compound, symmetry, case, theory, remark, result
beta-BaHfP2O8, -, -, SOGGA11, doubtful, directionally averaged hole effective mass (harmonic mean) 2.760 m₀
Hf2Mn3Ir, #166, -, SevenNet-0 (machine-learned potential), not the ground state; doubtful: it relaxed to a cell whose proportions differ from the given one's by over 8%, volume per atom 15 A^3/atom
CoNi5Mg2C2, I4/mmm, -, r²SCAN, -, net magnetic moment μ 0.2 Bohr magnetons per atom
LiScAuAl, F-43m, -, GGA-PBEsol, without LO-TO splitting, highest optical phonon frequency at Γ 380 1/cm
LuSc3In2N6, #156, -, GGA-PBEsol, -, volume per atom 12 A^3/atom
BaTiF6 (barium hexafluorotitanate), #67, at the lattice parameters of BaZrF6, GGA-PBEsol, -, lowest zone-centre optic mode frequency (negative when imaginary) -172.0 1/cm
Pd3Zn, P-6m2, -, optB88-vdW, -, calculated bandgap 0.0 eV
TiZr2MoN4, #156, at the lattice parameters of TiNb2MoN4, r²SCAN, -, electronic density of states near the Fermi level (within about 0.2 eV) 0.301 states/eV per atom; spin polarisation in the vicinity of the Fermi level -7.16 %; largest atomic spin magnetic moment 0.434 Bohr magnetons
CaPb2SnTe4, #10, -, HSE06, -, calculated direct band gap 0.915 eV
SrBeSbH, #156, "+3% [0001] uniaxial strain, lateral dimensions fixed", GGA-PBEsol, -, calculated direct band gap 2.083 eV
Hf2MnRh, P4/mmm, "+1.6% uniaxial strain along [110], other dimensions held", GGA-PBEsol, -, calculated bandgap 0.0 eV
MgZn4Se3Te2, #160, +2% biaxial strain parallel to (0001), HSE06, -, lowest zone-centre optic mode frequency (negative when imaginary) 29.85 1/cm